formula & space group & case & theory & remark & result \\
\hline
Ca2Ga7Ge & P-4m2 & neutral Ga interstitial, 30-atom cell & HSE & - & DOS within ~0.4 eV of E$_{F}$ 0.257 states/eV per atom \\
β-Ti$_{3}$Au & Pm$\bar{3}$n & - & WC & - & DOS within ~0.4 eV of E$_{F}$ 1.125 states/eV per atom \\
Ag3AuCu2Ga4 & Amm2 & - & r²SCAN & - & DOS within ~0.4 eV of E$_{F}$ 0.290 states/eV per atom \\
Ag2Al & P-62m & - & SG4 & - & DOS within ~0.4 eV of E$_{F}$ 0.266 states/eV per atom \\
trigonal Pt$_{3}$Pd$_{3}$GeSi$_{2}$ & P3 & - & v2-sregTM & - & DOS within ~0.4 eV of E$_{F}$ 0.217 states/eV per atom \\
InGa3PSb3 & P1 & Ge substituting for Sb (next to 3 Ga and 1 In), 1 in 12 & GGA-PBEsol & - & DOS within ~0.4 eV of E$_{F}$ 0.151 states/eV per atom \\
tetragonal La$_{2}$AgCu$_{3}$Al$_{4}$ & P$\bar{4}$m2 & - & OFR2 & - & DOS within ~0.4 eV of E$_{F}$ 0.633 states/eV per atom \\
trigonal Hf$_{2}$TaS$_{4}$Se$_{2}$ & P3m1 & neutral Se$_{\mathrm{Ta}}$, cell size N$_{atoms}$ = 36 & rVV10 & - & DOS within ~0.4 eV of E$_{F}$ 0.266 states/eV per atom \\
Ti2RhGa3 & P63/mmc & Ge substituting for Ga (11-fold site), 1 in 18 & HISS & - & DOS within ~0.4 eV of E$_{F}$ 0.360 states/eV per atom \\
orthorhombic Ti$_{3}$Rh$_{2}$NiGaAl$_{2}$ & Amm2 & Nb$_{\mathrm{Ti}}$ (site 1 of 2), 16.7% Nb doping & HSE & - & DOS within ~0.4 eV of E$_{F}$ 0.280 states/eV per atom \\
orthorhombic RhPt$_{5}$In$_{2}$ & Pbam & - & MS-PBEl & - & DOS within ~0.4 eV of E$_{F}$ 0.724 states/eV per atom \\
tetragonal ScSbS & P4/nmm & - & r²SCAN & doubtful & DOS within ~0.4 eV of E$_{F}$ 0.060 states/eV per atom \\
tetragonal CaZn$_{4}$Ge$_{3}$ & P4/mmm & neutral V$_{\mathrm{Ge}}$ (8-fold site), cell size N$_{atoms}$ = 32 & HSEsol & doubtful & DOS within ~0.4 eV of E$_{F}$ 0.207 states/eV per atom \\
monoclinic La$_{3}$Ni$_{4}$Ga$_{2}$ & C2/m & Cd$_{\mathrm{Ga}}$, on 1 of 6 sublattice sites & GGA-PBEsol & - & DOS within ~0.4 eV of E$_{F}$ 0.781 states/eV per atom \\
Lu5Rh3 & P63/mcm & neutral Rh-on-Lu antisite (8-fold site), 32-atom cell & GGA-PBEsol & - & DOS within ~0.4 eV of E$_{F}$ 0.608 states/eV per atom \\
orthorhombic Cu$_{2}$HgSnS$_{2}$Te$_{2}$ & Fmm2 & Zn$_{\mathrm{Hg}}$, on 1 of 4 sublattice sites & HSE & - & DOS within ~0.4 eV of E$_{F}$ 0.029 states/eV per atom \\
monoclinic Mg$_{5}$NiRh$_{5}$P & C2/m & pair in the middle configuration & r²SCAN+rVV10 & - & DOS within ~0.4 eV of E$_{F}$ 0.293 states/eV per atom; pair binding energy (negative = bound) -0.014 eV \\
Rh2ZnIn5 & P42/m & neutral In vacancy (2-fold site), 32-atom cell & HSE & - & DOS within ~0.4 eV of E$_{F}$ 0.291 states/eV per atom \\
orthorhombic MgIrLiZn & F222 & - & WC & - & DOS within ~0.4 eV of E$_{F}$ 0.323 states/eV per atom \\
hexagonal La$_{5}$Pb$_{3}$S & P6$_{3}$/mcm & neutral H$_{\mathrm{i}}$, cell size N$_{atoms}$ = 36 & HSE & - & DOS within ~0.4 eV of E$_{F}$ 0.468 states/eV per atom \\
orthorhombic V$_{2}$RhPt & Cmmm & neutral vanadium-on-Rh antisite defect, cell size N$_{atoms}$ = 32 & v2-sregTM & - & DOS within ~0.4 eV of E$_{F}$ 0.953 states/eV per atom \\
rhombohedral Ba$_{2}$AgCu & R3m & neutral V$_{\mathrm{Ag}}$, cell size N$_{atoms}$ = 28 & HSE & - & DOS within ~0.4 eV of E$_{F}$ 0.674 states/eV per atom \\
hexagonal CaPd$_{6}$As$_{4}$ & P$\bar{6}$m2 & neutral V$_{\mathrm{Pd}}$ (11-fold site), cell size N$_{atoms}$ = 33 & TM & - & DOS within ~0.4 eV of E$_{F}$ 0.529 states/eV per atom \\
W2Ru5Co & Amm2 & neutral O interstitial, 32-atom cell & HSEsol & - & DOS within ~0.4 eV of E$_{F}$ 0.568 states/eV per atom \\
orthorhombic Ti$_{5}$As$_{2}$S & Pbam & - & r²SCAN & - & DOS within ~0.4 eV of E$_{F}$ 0.687 states/eV per atom \\
D024 TiPt3 & P63/mmc & Zn substituting for Pt (site 2 of 2), 1 in 24 & mBEEF & - & DOS within ~0.4 eV of E$_{F}$ 0.520 states/eV per atom \\
tetragonal BaCaLa & P4/nmm & neutral Ca$_{\mathrm{La}}$, cell size N$_{atoms}$ = 24 & AM05 & - & DOS within ~0.4 eV of E$_{F}$ 1.384 states/eV per atom \\
La5Pb3Sb & P63/mcm & - & r²SCAN & - & DOS within ~0.4 eV of E$_{F}$ 0.667 states/eV per atom \\
orthorhombic Rh$_{5}$GaS$_{8}$ & F222 & Se$_{\mathrm{S}}$ (next to 1 Ga and 3 Rh), on 1 of 16 sublattice sites & HSE & - & DOS within ~0.4 eV of E$_{F}$ 0.060 states/eV per atom \\
tetragonal TaRh$_{2}$Zn & I4/mmm & Pt$_{\mathrm{Rh}}$, on 1 of 16 sublattice sites & r²SCAN+SOC & - & DOS within ~0.4 eV of E$_{F}$ 0.322 states/eV per atom \\
Pt4NiCu11 & Fmmm & - & AM05 & - & DOS within ~0.4 eV of E$_{F}$ 0.660 states/eV per atom \\
trigonal Ta$_{3}$TiV$_{2}$C$_{6}$ & P3m1 & - & GGA-PBEsol & - & DOS within ~0.4 eV of E$_{F}$ 0.401 states/eV per atom \\